Calculated properties

clean α-Al2O3(0001), reaction Al(CH3COO)2* + CH3COOH(g) → Al(CH3COO)3* + H* (on O) at a top Al atom (originally bonded to 3 O), surface unit cell of 1.37 nm²
functional: HSE06-D3(BJ)//r²SCAN+rVV10
remark: not checked against measurements; a state may be metastable
ligand uptake energy (negative = exothermic): -2.40 eV

clean m-HfO2(-111), reaction Hf* + iPrOH(g) → Hf(OiPr)* + H* (on O) at a top Hf atom (originally bonded to 6 O), surface unit cell of 1.31 nm²
functional: r²SCAN+rVV10
remark: not checked against measurements
ligand uptake energy (negative = exothermic): -1.99 eV

α-AlF3(01-12) with one added AlF3 unit, reaction AlBr2* + F* + SiBr4(g) → AlBr3* + SiFBr3(g) at the added Al atom (originally bonded to 5 F), 1.92 nm² cell
functional: HSE06-D3(BJ)//r²SCAN+rVV10
remark: not checked against measurements; a state may be metastable
ligand uptake energy (negative = exothermic): -0.10 eV

surface-fluorinated β-Ga2O3(010), 11.6 F nm⁻², reaction Ga* + THF(g) → Ga(THF)* at a top Ga atom (originally bonded to 3 F and 2 O), surface unit cell of 1.37 nm²
functional: ωB97M-V//r²SCAN+rVV10
remark: not checked against measurements; the surface is metastable, as it has a lower form
ligand uptake energy (negative = exothermic): -1.86 eV

β-ZrF4 (100) facet, reaction Zr* + F* + HNMe2(g) → Zr(NMe2)* + HF(g) at a top Zr atom (originally bonded to 6 F), surface unit cell of 1.54 nm²
functional: r²SCAN+rVV10
remark: not checked against measurements
ligand uptake energy (negative = exothermic): 0.62 eV

HfF4(100) with one added HfF4 unit, reaction Hf* + F* + Hhfac(g) → Hf(hfac)* + HF(g) at the added Hf atom (originally bonded to 6 F), 1.52 nm² cell
functional: ωB97M-V//r²SCAN+rVV10
remark: not checked against measurements
ligand uptake energy (negative = exothermic): -0.72 eV

β-ZrF4(100) with one additional formula unit of ZrF4, reaction Zr(py)* + pyridine(g) → Zr(py)2* (py = pyridine) at the added Zr atom (originally bonded to 6 F), surface unit cell of 1.54 nm²
functional: HSE06-D3(BJ)//r²SCAN+rVV10
remark: not checked against measurements; a state may be metastable; crowded by its periodic images
ligand uptake energy (negative = exothermic): -1.32 eV

InF3(01-12), reaction In* + pyridine(g) → In(py)* (py = pyridine) at a top In atom (originally bonded to 6 F), surface unit cell of 1.17 nm²
functional: RPBE//r²SCAN+rVV10
remark: not checked against measurements
ligand uptake energy (negative = exothermic): -0.33 eV